Calculated properties

## low-cristobalite SiO2(101) with 4.9 single silanol groups per square nanometre, reaction O-H* + Cu(hfac)2 → O-Cu(hfac)* + Hhfac (first ligand exchange), 1.63 nm² supercell
ωB97M-V//r2SCAN+rVV10 results
remark: not checked against measurements
adsorption energy before reaction (negative if bound): -1.38 eV
reaction energy (from the separated reactants to the separated products): 0.32 eV
reaction energy (from the separated reactants to the adsorbed products, before desorption): -0.61 eV
desorption energy of the gaseous product: 0.94 eV